InSnVF6 in P1 by r2SCAN+U+rVV10 => V–F nearest-neighbor distance 1.87 Å, Sn–F nearest-neighbor distance 2.18 Å, In–F nearest-neighbor distance 2.42 Å
tetragonal Rh<sub>5</sub>Ga<sub>4</sub>Sn in P4/mmm by r²SCAN => ħω_p 4.11 eV, Fermi velocity v<sub>F</sub> (rms) 5.34 ×10⁵ m/s, ρ·λ 17.5 ×10⁻¹⁶ Ω m², lowest plasma frequency ω<sub>p</sub> 4.06 eV, maximum Drude plasma frequency 4.19 eV, product of resistivity and electron mean free path along the most favourable axis 17.4 ×10⁻¹⁶ Ω m²
monoclinic Li<sub>6</sub>Ge<sub>2</sub>O<sub>7</sub> in P2<sub>1</sub>/c by r²SCAN => mean Bader effective charge Q<sub>B</sub> of Li 0.89 e, mean Bader effective charge Q<sub>B</sub> of Ge 2.41 e, mean Bader effective charge Q<sub>B</sub> of O -1.45 e
MnCr2VTe6 in R3 by r2SCAN+rVV10 => DOS at the Fermi level 0.48 per eV per atom